Calculations on Co3NaO6 in C2/m with a learned potential, on slabs that it relaxed and DFT didn't yield an area-weighted surface energy of the Wulff shape (MLIP-relaxed slabs, no DFT relaxation) of 0.87 J/m^2, an area fraction of the dominant facet family in the Wulff shape (MLIP-relaxed slabs, no DFT relaxation) of 43 %, a flatness of the Wulff polyhedron based on surface slabs relaxed only with a machine-learned force field of 2.161, an equilibrium morphology elongation (slabs optimised with an ML potential, not with DFT) of 1 and a sphericity Ψ of the Wulff construction from slabs optimized with a machine-learned interatomic potential and not with DFT of 0.82.

Calculations on IrCuLiO4 in Imma with r2SCAN meta-GGA yield a largest local moment of 0.67 μB, a μ_0M_s of 0.15 T and an absolute spin polarisation at the Fermi level of 94 %.